{"formula": "MgCuP (magnesium copper phosphide)", "sg": "No. 129", "xc": "BEEF-vdW", "Voigt–Reuss–Hill shear modulus [GPa]": 44.91, "Young's modulus E in the Hill approximation [GPa]": 115.4, "C11 [GPa]": 166.4, "C12 [GPa]": 24.78, "C13 [GPa]": 67.61}
{"formula": "SrCaTiO4 (strontium calcium titanium oxide)", "sg": "No. 63", "xc": "rigid-ion Morse (force field)", "Voigt–Reuss–Hill shear modulus [GPa]": 63.21, "Young's modulus E in the Hill approximation [GPa]": 163.0, "ν_VRH": 0.289, "aggregate compressional wave velocity VP [km s⁻¹]": 7.022, "vt (polycrystal) [km s⁻¹]": 3.824, "Debye characteristic temperature from elastic data [K]": 538.1}
{"formula": "Ag2ZnI4", "sg": "Aem2", "xc": "GFN1-xTB (tight binding)", "Voigt–Reuss–Hill shear modulus [GPa]": 6.97, "Young's modulus E in the Hill approximation [GPa]": 17.90, "ν_VRH": 0.284, "aggregate compressional wave velocity VP [km s⁻¹]": 2.102, "vt (polycrystal) [km s⁻¹]": 1.155}
{"formula": "GdYP2 (gadolinium yttrium phosphide)", "sg": "No. 166", "xc": "PET-OMat-S (machine-learned potential)", "Voigt–Reuss–Hill shear modulus [GPa]": 51.20, "Young's modulus E in the Hill approximation [GPa]": 126.4, "C11 [GPa]": 143.7, "C12 [GPa]": 40.58, "C13 [GPa]": 53.60, "C33 [GPa]": 130.4}
{"formula": "Pt5LiAg2", "sg": "I4/mmm", "xc": "PET-MAD-S 1.6 (machine-learned potential)", "Voigt–Reuss–Hill shear modulus [GPa]": 51.73, "Young's modulus E in the Hill approximation [GPa]": 139.8, "C11 [GPa]": 203.5, "C12 [GPa]": 143.0, "C13 [GPa]": 128.4, "C33 [GPa]": 203.6}
{"formula": "Mo-Co-Pt compound MoCoPt2", "sg": "No. 123", "xc": "MACE-MPA-0 (machine-learned potential)", "Voigt–Reuss–Hill shear modulus [GPa]": 126.3, "Young's modulus E in the Hill approximation [GPa]": 325.7, "C11 [GPa]": 373.5, "C12 [GPa]": 196.2, "C13 [GPa]": 188.2, "C33 [GPa]": 430.0}
{"formula": "Y-Ti-Zr-Cu compound YTiZr6Cu4", "sg": "No. 107", "xc": "MACE-MPA-0 (machine-learned potential)", "Voigt–Reuss–Hill shear modulus [GPa]": 31.09, "Young's modulus E in the Hill approximation [GPa]": 84.00, "C11 [GPa]": 133.7, "C12 [GPa]": 69.08, "C13 [GPa]": 81.30, "C33 [GPa]": 114.6}
{"formula": "Na2TlInBr4 (sodium thallium indium bromide)", "sg": "No. 74", "xc": "PET-MAD-S 1.6 (machine-learned potential)", "Voigt–Reuss–Hill shear modulus [GPa]": 9.48, "Young's modulus E in the Hill approximation [GPa]": 24.64, "highest Γ-point phonon frequency of the simulation cell [1/cm]": 166.2, "configurational energy relative to the ordered P2/m structure containing 46% unlike pairs [meV per atom]": 2.073, "ν_VRH": 0.300, "aggregate compressional wave velocity VP [km s⁻¹]": 2.708}
{"formula": "beta-brass (CuZn)", "sg": "No. 221", "xc": "PET-OMat-S (machine-learned potential)", "Voigt–Reuss–Hill shear modulus [GPa]": 33.03, "Young's modulus E in the Hill approximation [GPa]": 90.41, "C11 [GPa]": 122.7, "C12 [GPa]": 110.7, "C44 [GPa]": 83.53, "ν_VRH": 0.369, "experiment": "shear modulus 36.9 GPa (298 K, Hill average of single-crystal elastic constants, ultrasonic), C11 129 GPa (298 K, adiabatic), C12 109.7 GPa (298 K, adiabatic), C44 82.4 GPa (bcc, single crystal, ordered), Poisson's ratio 0.356 (298 K, adiabatic, Hill average of single-crystal elastic constants, ultrasonic); CuZn (bcc): Young's modulus 98.067 GPa (polycrystal)"}
{"formula": "Zr3MoCN3", "sg": "P4/mmm", "xc": "MACE-MPA-0 (machine-learned potential)", "Voigt–Reuss–Hill shear modulus [GPa]": 145.7, "Young's modulus E in the Hill approximation [GPa]": 373.9, "C11 [GPa]": 552.0, "C12 [GPa]": 146.4, "C13 [GPa]": 151.2, "C33 [GPa]": 584.7}
{"formula": "W-Mo compound WMo3", "sg": "No. 225", "case": "at 5 GPa", "xc": "optB88-vdW", "Voigt–Reuss–Hill shear modulus [GPa]": 130.3, "Young's modulus E in the Hill approximation [GPa]": 340.3, "C11 [GPa]": 505.6, "C12 [GPa]": 183.9, "C44 [GPa]": 113.2, "ν_VRH": 0.305}
{"formula": "SrLiAs (strontium lithium arsenide)", "sg": "No. 194", "xc": "WC", "Voigt–Reuss–Hill shear modulus [GPa]": 36.90, "Young's modulus E in the Hill approximation [GPa]": 86.40, "C11 [GPa]": 103.0, "C12 [GPa]": 19.05, "C13 [GPa]": 22.98}
{"formula": "PbGe8Si3", "sg": "No. 156", "xc": "MACE-MPA-0 (machine-learned potential)", "Voigt–Reuss–Hill shear modulus [GPa]": 34.67, "Young's modulus E in the Hill approximation [GPa]": 88.95, "C11 [GPa]": 116.1, "C12 [GPa]": 44.73, "C13 [GPa]": 39.03, "C33 [GPa]": 137.4}
{"formula": "In4AlAs4Sb", "sg": "No. 44", "xc": "DFT-PBEsol", "Voigt–Reuss–Hill shear modulus [GPa]": 26.23, "Young's modulus E in the Hill approximation [GPa]": 67.92, "ν_VRH": 0.295, "Vickers hardness predicted by an empirical model [GPa]": 3.960, "aggregate compressional wave velocity VP [km s⁻¹]": 4.111, "vt (polycrystal) [km s⁻¹]": 2.217}
{"formula": "U2Cu4P5", "sg": "I4/mmm", "xc": "PET-OMat-S (machine-learned potential)", "Voigt–Reuss–Hill shear modulus [GPa]": 63.01, "Young's modulus E in the Hill approximation [GPa]": 161.4, "C11 [GPa]": 216.2, "C12 [GPa]": 71.68, "C13 [GPa]": 93.34, "C33 [GPa]": 162.0}
{"formula": "bismuth triselenide", "sg": "No. 164", "xc": "PBEsol+D3(BJ)", "Voigt–Reuss–Hill shear modulus [GPa]": 20.58, "Young's modulus E in the Hill approximation [GPa]": 54.58, "C11 [GPa]": 82.49, "C12 [GPa]": 37.65, "C13 [GPa]": 38.63, "experiment": "Bi2Se3 (R-3m): Young's modulus 70 GPa (360 nm film on c-plane sapphire, nanoindentation)"}
{"formula": "Pt7Ag4", "sg": "C2/m", "xc": "SevenNet-l3i5 (machine-learned potential)", "Voigt–Reuss–Hill shear modulus [GPa]": 43.47, "Young's modulus E in the Hill approximation [GPa]": 120.7, "ν_VRH": 0.388, "aggregate compressional wave velocity VP [km s⁻¹]": 3.780, "vt (polycrystal) [km s⁻¹]": 1.619, "Debye characteristic temperature from elastic data [K]": 214.6}
{"formula": "Li-Mg-Al compound Li3MgAl4", "sg": "No. 115", "xc": "PET-OMAD-S (machine-learned potential)", "Voigt–Reuss–Hill shear modulus [GPa]": 17.91, "Young's modulus E in the Hill approximation [GPa]": 47.56, "C11 [GPa]": 84.67, "C12 [GPa]": 12.60, "C13 [GPa]": 42.40, "C33 [GPa]": 51.13}
{"formula": "Mg-Cd-Ni-Ga compound MgCdNi4Ga2", "sg": "No. 65", "xc": "MACE-MPA-0 (machine-learned potential)", "Voigt–Reuss–Hill shear modulus [GPa]": 32.42, "Young's modulus E in the Hill approximation [GPa]": 89.58, "ν_VRH": 0.382, "aggregate compressional wave velocity VP [km s⁻¹]": 4.644, "vt (polycrystal) [km s⁻¹]": 2.032, "Debye characteristic temperature from elastic data [K]": 286.8}
{"formula": "Co4NiVS8 (cobalt nickel vanadium sulfide)", "sg": "No. 160", "xc": "MACE-MPA-0 (machine-learned potential)", "Voigt–Reuss–Hill shear modulus [GPa]": 43.66, "Young's modulus E in the Hill approximation [GPa]": 116.3, "C11 [GPa]": 181.3, "C12 [GPa]": 87.36, "C13 [GPa]": 83.46, "C33 [GPa]": 169.6}
{"formula": "Ba-Mg-Cu compound Ba4Mg3Cu", "sg": "No. 123", "xc": "PET-OMAD-S (machine-learned potential)", "Voigt–Reuss–Hill shear modulus [GPa]": 9.71, "Young's modulus E in the Hill approximation [GPa]": 24.83, "C11 [GPa]": 26.07, "C12 [GPa]": 12.43, "C13 [GPa]": 15.28, "C33 [GPa]": 32.10}
{"formula": "CsZnInCl6 (cesium zinc indium chloride)", "sg": "No. 149", "xc": "DFT-r2SCAN", "Voigt–Reuss–Hill shear modulus [GPa]": 7.54, "Young's modulus E in the Hill approximation [GPa]": 20.04, "C11 [GPa]": 38.02, "C12 [GPa]": 17.50, "C13 [GPa]": 12.55}
{"formula": "Y-Co-Zn compound Y3CoZn2", "sg": "No. 123", "xc": "MACE-MPA-0 (machine-learned potential)", "Voigt–Reuss–Hill shear modulus [GPa]": 34.53, "Young's modulus E in the Hill approximation [GPa]": 88.57, "C11 [GPa]": 115.0, "C12 [GPa]": 44.35, "C13 [GPa]": 47.87, "C33 [GPa]": 101.8}
{"formula": "Ag2MgI4", "sg": "Cmmm", "xc": "DFT-PBEsol", "Voigt–Reuss–Hill shear modulus [GPa]": 8.47, "Young's modulus E in the Hill approximation [GPa]": 23.27, "ν_VRH": 0.374, "aggregate compressional wave velocity VP [km s⁻¹]": 2.696, "vt (polycrystal) [km s⁻¹]": 1.208}
{"formula": "Mn5Co6Ge (manganese cobalt germanide)", "sg": "No. 71", "xc": "PET-OMat-S (machine-learned potential)", "Voigt–Reuss–Hill shear modulus [GPa]": 93.32, "Young's modulus E in the Hill approximation [GPa]": 245.1, "ν_VRH": 0.313, "aggregate compressional wave velocity VP [km s⁻¹]": 6.390, "vt (polycrystal) [km s⁻¹]": 3.333, "Debye characteristic temperature from elastic data [K]": 491.2}
{"formula": "Ba8LaYS10 (barium lanthanum yttrium sulfide)", "sg": "No. 75", "xc": "MACE-MPA-0 (machine-learned potential)", "Voigt–Reuss–Hill shear modulus [GPa]": 24.54, "Young's modulus E in the Hill approximation [GPa]": 61.36, "C11 [GPa]": 86.19, "C12 [GPa]": 24.12, "C13 [GPa]": 17.69, "C33 [GPa]": 77.78}
{"formula": "TaW2SiMo2", "sg": "No. 139", "xc": "PET-OMat-S (machine-learned potential)", "Voigt–Reuss–Hill shear modulus [GPa]": 70.11, "Young's modulus E in the Hill approximation [GPa]": 191.3, "C11 [GPa]": 328.5, "C12 [GPa]": 162.5, "C13 [GPa]": 204.2, "C33 [GPa]": 327.1}
{"formula": "Zr-Au compound ZrAu4", "sg": "No. 87", "xc": "EAM (force field)", "Voigt–Reuss–Hill shear modulus [GPa]": 16.10, "Young's modulus E in the Hill approximation [GPa]": 46.45, "C11 [GPa]": 151.3, "C12 [GPa]": 118.6, "C13 [GPa]": 132.5, "C33 [GPa]": 139.1}
{"formula": "chalcopyrite CuInS2", "sg": "I-42d", "xc": "DFT-PBEsol", "Voigt–Reuss–Hill shear modulus [GPa]": 26.61, "Young's modulus E in the Hill approximation [GPa]": 71.48, "C11 [GPa]": 96.35, "C12 [GPa]": 64.85, "C13 [GPa]": 65.87, "C33 [GPa]": 97.33}
{"formula": "Hf4GaS8 (hafnium gallium sulfide)", "sg": "No. 216", "case": "lattice parameters set to Ti4GaS8 values", "xc": "PET-OMat-S (machine-learned potential)", "Voigt–Reuss–Hill shear modulus [GPa]": 30.05, "Young's modulus E in the Hill approximation [GPa]": 82.04, "C11 [GPa]": 138.6, "C12 [GPa]": 82.72, "C44 [GPa]": 31.54, "ν_VRH": 0.365}
{"formula": "La4Tl2O (lanthanum thallium oxide)", "sg": "No. 139", "xc": "MACE-MPA-0 (machine-learned potential)", "Voigt–Reuss–Hill shear modulus [GPa]": 20.40, "Young's modulus E in the Hill approximation [GPa]": 54.00, "C11 [GPa]": 87.84, "C12 [GPa]": 43.61, "C13 [GPa]": 33.85, "C33 [GPa]": 67.36}
{"formula": "Fe-Pt compound Fe3Pt", "sg": "No. 10", "xc": "PET-OMat-S (machine-learned potential)", "Voigt–Reuss–Hill shear modulus [GPa]": 60.54, "Young's modulus E in the Hill approximation [GPa]": 162.1, "ν_VRH": 0.339, "aggregate compressional wave velocity VP [km s⁻¹]": 4.632, "vt (polycrystal) [km s⁻¹]": 2.288, "Debye characteristic temperature from elastic data [K]": 325.1}